Computed values

monoclinic Sb2Te5 (#12) / DFT (LDA) (remark: doubtful: it includes the strain energy of another functional's geometry) / E_f: 0.08 eV/atom
orthorhombic Mo3Si8Ta3 (#38) / DFT-r2SCAN / E_f: -0.36 eV/atom
scheelite NbO4Y / DFT-PBEsol / E_f: -3.25 eV/atom
cubic CrCsF6Rb2 (#225) / vdW-DF (remark: doubtful: it includes the strain energy of another functional's geometry) / E_f: -3.09 eV/atom